Q: What does PET-MAD-S 1.6 (machine-learned potential) give for In2GaPAs2 (space group Cm)?
A: The isotropic shear modulus μ (Hill approximation) is 32.04 GPa, the isotropic Young's modulus in the Voigt–Reuss–Hill (VRH) scheme is 81.79 GPa, the Poisson's ratio (Voigt–Reuss–Hill average) is 0.276, the H_V (empirical estimate) is 4.839 GPa, the v_L (polycrystal) is 4.464 km s⁻¹ and the aggregate shear-wave velocity V_S is 2.482 km s⁻¹.

Q: What does MACE-MPA-0 (machine-learned potential) give for CoFeSi4 (space group R-3m, #166)?
A: The isotropic shear modulus μ (Hill approximation) is 40.89 GPa, the isotropic Young's modulus in the Voigt–Reuss–Hill (VRH) scheme is 113.2 GPa, the C11 is 242.4 GPa, the C12 is 129.9 GPa, the C13 is 113.2 GPa and the C33 is 268.7 GPa.

Task: estimate the PET-OMat-S (machine-learned potential) result for NiCoGeSi (space group P2_1/m, #11).
Answer: isotropic shear modulus μ (Hill approximation) 64.15 GPa and isotropic Young's modulus in the Voigt–Reuss–Hill (VRH) scheme 169.1 GPa

Task: estimate the DFT (PBEsol) result for GaIn2AlAs2Sb2 (space group Pmm2, #25) (remark: doubtful).
Answer: isotropic shear modulus μ (Hill approximation) 27.14 GPa, isotropic Young's modulus in the Voigt–Reuss–Hill (VRH) scheme 69.67 GPa, Poisson's ratio (Voigt–Reuss–Hill average) 0.284, H_V (empirical estimate) 4.098 GPa, v_L (polycrystal) 4.138 km s⁻¹ and aggregate shear-wave velocity V_S 2.274 km s⁻¹

Q: What does PET-OMat-S (machine-learned potential) give for Si4Ge3C (space group P-43m, #215)?
A: The isotropic shear modulus μ (Hill approximation) is 50.63 GPa, the isotropic Young's modulus in the Voigt–Reuss–Hill (VRH) scheme is 128.1 GPa, the mixing energy relative to SiGe and SiC in the F-43m structure is 251.9 meV per atom, the Poisson's ratio (Voigt–Reuss–Hill average) is 0.265, the H_V (empirical estimate) is 7.644 GPa and the v_L (polycrystal) is 6.416 km s⁻¹.

Task: estimate the DFT (PBEsol) result for ordered CdTe0.5Se0.5 (space group P-4m2, #115).
Answer: isotropic shear modulus μ (Hill approximation) 14.60 GPa, isotropic Young's modulus in the Voigt–Reuss–Hill (VRH) scheme 39.65 GPa, maximum phonon frequency at Γ (simulation cell) 173.3 cm⁻¹, mixing energy relative to CdTe and CdSe in the F-43m structure 13.54 meV per atom, Poisson's ratio (Voigt–Reuss–Hill average) 0.358 and v_L (polycrystal) 3.388 km s⁻¹

Task: estimate the PET-OMat-S (machine-learned potential) result for Na2KN9 (space group C2/m, #12).
Answer: isotropic shear modulus μ (Hill approximation) 8.43 GPa, isotropic Young's modulus in the Voigt–Reuss–Hill (VRH) scheme 22.37 GPa, maximum phonon frequency at Γ (simulation cell) 2206 cm⁻¹, mixing energy relative to NaN3 and KN3 in the C2/m structure 3.273 meV per atom, Poisson's ratio (Voigt–Reuss–Hill average) 0.327 and v_L (polycrystal) 4.363 km s⁻¹

Task: estimate the MACE-MPA-0 (machine-learned potential) result for ordered BaGe0.5Si0.5 (space group Amm2, #38).
Answer: isotropic shear modulus μ (Hill approximation) 16.18 GPa, isotropic Young's modulus in the Voigt–Reuss–Hill (VRH) scheme 41.06 GPa, Poisson's ratio (Voigt–Reuss–Hill average) 0.269, v_L (polycrystal) 3.272 km s⁻¹, aggregate shear-wave velocity V_S 1.839 km s⁻¹ and Debye temperature from elastic constants 190.8 K